First-principles data

baddeleyite-type hafnium dioxide, carbon interstitial, charge +1, spin 1/2, about C1 symmetry, nucleus: Hf with 7 O at 2.04 to 2.32 Å, 3.35 Å from the atom with the most spin by hybrid DFT (HSE06) (remark: the isotropic part lacks core polarization) -> ¹⁷⁷Hf A-tensor eigenvalue of smallest magnitude 13.9 MHz, ¹⁷⁷Hf principal hyperfine coupling constant (middle by magnitude) 14.0 MHz, hafnium-177 hyperfine interaction tensor eigenvalue farthest from zero 17.5 MHz
an isolated pair of neutral Cu and Kr atoms, lowest electronic state found, head-on collision, by centre-of-mass energy by scalar-relativistic r2SCAN (remark: not checked against measurements) -> distance of closest approach r0 at E = 1000 eV 0.588 angstrom, distance of closest approach r0 at E = 3000 eV 0.4088 angstrom